DFT results

| Crystal | Space group | Theory | Formation energy [eV per atom] |
|---|---|---|---|
| InAu3Pd12 | P4/mmm | r²SCAN | -0.17 |
| TbTeI | Pmmn | r2SCAN+rVV10 | -1.65 |
| C14H20Cl2N4O4 | P-1 | r2SCAN+rVV10 | -0.22 |
| TiRbSe3 | P-1 | r2SCAN+rVV10 | -1.27 |
| ZnV2O10P2 | Fdd2 | r2SCAN+U | -2.35 |
| SnCs2Se2S | C2/m | r2SCAN+rVV10 | -1.13 |
| Mn4FeNi15 | P4/mmm | r²SCAN | -0.19 |
| C9H12BrN3O4S | P-1 | r2SCAN+rVV10 | -0.26 |
| Y3Ag4AsS8 | R-3m | r²SCAN | -1.15 |
| BaCu2SiSeS3 | P1 | r²SCAN | -1.03 |
| Sr3PdZn2 | Pnma | r²SCAN | -0.37 |
| UBa4N4 | C2/m | r2SCAN+rVV10 | -1.08 |
| Nb2TeO8 | C2/m | r²SCAN | -2.11 |
| Tc2NaO2Cl6 | Immm | r2SCAN+rVV10 | -1.35 |
| ZnCuY | Pnma | r²SCAN | -0.35 |
| Ga3In2Ag8 | P2/m | r²SCAN | 0.03 |